First-principles data

BiSc<sub>2</sub>LiO<sub>6</sub> [No. 146] (-2.25% biaxial strain in the (0001) plane, other dimensions held) was studied in PBEsol, where its mean in-plane stress, positive in tension equals -7.766 GPa.
ScHgCsCl<sub>6</sub> [No. 149] was studied in r2SCAN, where its electron effective mass equals 1.10 m_e.
Ni<sub>2</sub>Mo<sub>2</sub>W [No. 107] (-2.4% uniaxial strain along [001]) was studied in r2SCAN, where its volume equals 13 Å³/atom.
Ag<sub>3</sub>Au<sub>8</sub> [No. 12] (+1.5% biaxial strain in the (001) plane) was studied in LDA (remark: doubtful: the k-mesh, or the interpolation on it, may be too coarse), where its density of states within about 0.4 eV of the Fermi level equals 0.273 states/eV per atom.